Computed values

Formula & Symmetry & System & Theory & Remark & Result \\
\hline
LaNi$_2$P$_2$ & I4/mmm, tetragonal & S$_{P}$, dopant: S, 10% & r²SCAN & - & D(E) averaged from about 0.4 eV below to about 0.4 eV above E$_F$ 0.614 states/eV per atom \\
Nb$_2$CN & P$\bar{3}$m1, trigonal & C$_{N}^{0}$, (0001)-oriented, in-plane biaxial strain of +2%, supercell size 36 atoms & PBEsol & - & D(E) averaged from about 0.4 eV below to about 0.4 eV above E$_F$ 0.427 states/eV per atom \\
Ni$_4$AuCuSn$_2$ & R$\bar{3}$m, rhombohedral & Co$_{Ni}$ (next to 3 Au, 1 Cu, 6 Ni and 4 Sn), dopant: Co, 6.25% & r²SCAN & - & D(E) averaged from about 0.4 eV below to about 0.4 eV above E$_F$ 0.564 states/eV per atom \\
In2TeSe & P4/mmm & - & r²SCAN & - & D(E) averaged from about 0.4 eV below to about 0.4 eV above E$_F$ 0.378 states/eV per atom; energy of mixing ΔE$_{mix}$ (reference states: InTe and InSe, both in space group Fm$\bar{3}$m) 25.11 meV atom⁻¹ \\
orthorhombic PtSi & Pnma & (010) surface, 5.4 Å film & PBE & - & D(E) averaged from about 0.4 eV below to about 0.4 eV above E$_F$ 0.425 states/eV per atom \\
TiCo2NiSi2 & Pmc21 & Al substituting for Si (next to 5 Co, 3 Ni, 2 Si and 2 Ti), 12.5% Al & PBEsol & - & D(E) averaged from about 0.4 eV below to about 0.4 eV above E$_F$ 0.673 states/eV per atom \\
GeSi2C2Sn & P3m1 & - & LAK & - & D(E) averaged from about 0.4 eV below to about 0.4 eV above E$_F$ 0.096 states/eV per atom \\
ScBAs$_2$ & Cm, monoclinic & - & LDA & - & D(E) averaged from about 0.4 eV below to about 0.4 eV above E$_F$ 0.259 states/eV per atom \\
Ru$_2$WN$_3$ & P3m1, trigonal & - & PBEsol & - & D(E) averaged from about 0.4 eV below to about 0.4 eV above E$_F$ 0.599 states/eV per atom \\
Ag$_5$Pb$_2$O$_6$ & P$\bar{3}$1m, trigonal & N$_{O}$, dopant: N, 5.56% & r²SCAN & - & D(E) averaged from about 0.4 eV below to about 0.4 eV above E$_F$ 0.077 states/eV per atom \\
Ni$_2$AgTe$_4$ & Fd$\bar{3}$m, cubic & - & PBE & - & D(E) averaged from about 0.4 eV below to about 0.4 eV above E$_F$ 0.619 states/eV per atom \\
WRe & Cmmm, orthorhombic & - & PBEsol & - & D(E) averaged from about 0.4 eV below to about 0.4 eV above E$_F$ 0.823 states/eV per atom \\
NbTe$_{4}$W & #187 & point defect Vac$_{Te}^{0}$ (next to 3 W), calculated in a cell of 24 atoms & LDA & doubtful & D(E) averaged from about 0.4 eV below to about 0.4 eV above E$_F$ 0.566 states/eV per atom \\
HfAl3 & C2/m & - & optB88-vdW & - & D(E) averaged from about 0.4 eV below to about 0.4 eV above E$_F$ 0.270 states/eV per atom \\
Na$_3$AgIn$_2$ & Fd$\bar{3}$m, cubic & Na$_{In}^{0}$, 24-site supercell & PBEsol & - & D(E) averaged from about 0.4 eV below to about 0.4 eV above E$_F$ 0.366 states/eV per atom \\
Mg$_4$P$_2$Se & P4/mmm, tetragonal & Se$_{i}^{0}$, 28-site supercell & PBE & - & D(E) averaged from about 0.4 eV below to about 0.4 eV above E$_F$ 0.368 states/eV per atom \\
Ta$_3$TiSi$_8$ & C222, orthorhombic & H$_{i}^{0}$, 24-site supercell & LAK & - & D(E) averaged from about 0.4 eV below to about 0.4 eV above E$_F$ 0.264 states/eV per atom \\
body-centered cubic tungsten & - & - & LDA & - & D(E) averaged from about 0.4 eV below to about 0.4 eV above E$_F$ 0.484 states/eV per atom \\
CoNiSi$_4$ & P4/mmm, tetragonal & Ge$_{Si}$, dopant: Ge, 12.5% & PBEsol & - & D(E) averaged from about 0.4 eV below to about 0.4 eV above E$_F$ 0.208 states/eV per atom \\
zirconium nitride & P6$_3$/mmc, hexagonal & - & LDA & - & D(E) averaged from about 0.4 eV below to about 0.4 eV above E$_F$ 0.281 states/eV per atom \\
WPtS$_3$Te & P3m1, trigonal & - & PBE & - & D(E) averaged from about 0.4 eV below to about 0.4 eV above E$_F$ 0.450 states/eV per atom \\
NbMo$_3$S$_8$ & Imm2, orthorhombic & N$_{S}$ (site 4 of 4), dopant: N, 6.25% & LDA & doubtful: the average over energy may be far from the value at the Fermi level itself, and can even change the other way & D(E) averaged from about 0.4 eV below to about 0.4 eV above E$_F$ 0.249 states/eV per atom \\
In$_5$GaAs$_6$ & Amm2, orthorhombic & V$_{In}^{0}$ (next to 6 As, 1 Ga and 1 In), 24-site supercell & PBEsol & - & D(E) averaged from about 0.4 eV below to about 0.4 eV above E$_F$ 0.349 states/eV per atom \\
ZrMoN$_2$ & P$\bar{6}$m2, hexagonal & V$_{Zr}^{0}$, 32-site supercell & LDA & - & D(E) averaged from about 0.4 eV below to about 0.4 eV above E$_F$ 0.494 states/eV per atom \\
Zr$_6$Co$_7$Al$_{16}$ & Fm$\bar{3}$m, cubic & - & LDA & - & D(E) averaged from about 0.4 eV below to about 0.4 eV above E$_F$ 0.723 states/eV per atom \\
TiVWNbO8 & Pmmm & - & rSCAN & - & D(E) averaged from about 0.4 eV below to about 0.4 eV above E$_F$ 0.424 states/eV per atom; spin polarization ratio near the Fermi energy 58.24 %; largest on-site spin moment 1.756 Bohr magnetons \\
VNbCN & P3m1, trigonal & - & PBE & - & D(E) averaged from about 0.4 eV below to about 0.4 eV above E$_F$ 0.507 states/eV per atom \\
6R-tantalum disulfide & - & B$_{i}^{0}$, 24-site supercell & rVV10 & - & D(E) averaged from about 0.4 eV below to about 0.4 eV above E$_F$ 0.430 states/eV per atom \\
TaSn$_2$S$_5$Se & - & V$_{Se}^{0}$ in a sheet, 36-site supercell & PBE & - & D(E) averaged from about 0.4 eV below to about 0.4 eV above E$_F$ 0.172 states/eV per atom \\
Hf$_5$VC$_2$N$_4$ & Cm, monoclinic & Ti$_{Hf}$ (site 3 of 5), 1-in-15 replacement & r²SCAN & - & D(E) averaged from about 0.4 eV below to about 0.4 eV above E$_F$ 0.237 states/eV per atom; spin polarization ratio near the Fermi energy -10.86 %; M$_{tot}$ per cell 3.345 Bohr magnetons; largest on-site spin moment 1.474 Bohr magnetons \\
r-TiAl$_2$ & - & Pb$_{Al}$ (next to 6 Al and 6 Ti), 1-in-16 replacement & r²SCAN & - & D(E) averaged from about 0.4 eV below to about 0.4 eV above E$_F$ 0.448 states/eV per atom \\
Li$_4$PtPdGa$_2$ & R3m, rhombohedral & V$_{Ga}^{0}$ (8-fold site), 32-site supercell & LDA & - & D(E) averaged from about 0.4 eV below to about 0.4 eV above E$_F$ 0.354 states/eV per atom \\